Computed values

Si dangling bond (backed by two O and one Si) with added OH near the interface of SiO2 on Si(001) (model 2), at a depth of 0.9 Å in amorphous SiO2 from interface 1 / r²SCAN (remark: one site in one model; a nearby site is lower; a lower state of another sort isn't counted; the site was built around H, so may be tight; a lower structure may be missing; not checked against measurements) / BE relative to a free OH radical (positive = bound), charge state 0 initial and final 5.48 eV
a Ge dangling bond (backed by two Si and one Ge) with added OH near the interface of SiO2 on relaxed Si0.75Ge0.25(001), 0.9 Å into the Si0.75Ge0.25 from interface 1 / HSE (remark: one site in one model; the site was built around H, so may be tight; a lower structure may be missing; the passivant also bonds to other atoms; its rebonding leaves an atom further out short of a bond; not checked against measurements) / BE relative to a free OH radical (positive = bound), charge state +1 initial and final 3.69 eV
Si dangling bond back-bonded to three Si atoms, plus added OH, near the HfSiO4/Si(001) interface, 0.6 Å inside the Si from interface 2, where its bottom (001) surface meets HfSiO4 / HSE (remark: one site in one model; the site was built around H, so may be tight; a lower structure may be missing; its depth differs with its charge; not checked against measurements) / BE relative to a free OH radical (positive = bound), charge state 0 initial and final 4.71 eV / binding energy relative to the gas-phase OH radical (positive when bound), Fermi energy at the VBM of Si 4.62 eV / OH-radical binding energy, positive if bound, Fermi level at the gap center of Si 4.71 eV / OH-radical binding energy, positive if bound, Fermi level at the conduction-band bottom of Si 4.44 eV
C dangling bond (backed by three Si, a C adatom over a second-layer C) with added OH near the interface of SiO2 on the polar faces of 4H-SiC, 0.4 Å deep in amorphous SiO2 measured from interface 1, SiO2 on the (0001) Si face of 4H-SiC / r²SCAN (remark: one site in one model; the site was built around H, so may be tight; a lower structure may be missing; its depth differs with its charge; not checked against measurements) / BE relative to a free OH radical (positive = bound), charge state 0 initial and final 4.11 eV / binding energy (positive if bound) relative to a free OH radical (Fermi level at mid-gap of 4H-SiC) 3.41 eV / binding energy (positive if bound) relative to a free OH radical (Fermi level at the CBM of 4H-SiC) 4.11 eV
Si dangling bond (backed by two Si and one Ge) with added OH near the interface of HfO2/SiO2 on Si0.5Ge0.5(001) strained to Si, distance into Si0.5Ge0.5 from interface 1: 0.6 Å (upper (001) face of Si0.5Ge0.5, SiO2 overlayer) / r²SCAN (remark: one site in one model; the site was built around H, so may be tight; a lower structure may be missing; its depth differs with its charge; not checked against measurements) / BE relative to a free OH radical (positive = bound), charge state 0 initial and final 4.72 eV / Eb(OH) relative to the isolated OH radical, Eb > 0 if bound, EF = EV of Si0.5Ge0.5 4.72 eV / Eb relative to an isolated OH radical (positive if bound), EF at midgap of Si0.5Ge0.5 4.60 eV / binding energy of OH (positive for bound) referenced to the free OH radical, EF at the conduction-band minimum of Si0.5Ge0.5 4.40 eV